Computed values

formula	symmetry	system	theory	remark	ε(+/0) − Ev [eV]	Ec − ε(+/0) [eV]	ε(0/−) − Ev [eV]	Ec − ε(0/−) [eV]
diamond cubic Si	Fd-3m	Ce on Si's site	HSE06	not converged with the cell's size; less sure for a partly filled d or f shell; a charge may not be stable; not checked against measurements	0.61	0.53	0.72	0.42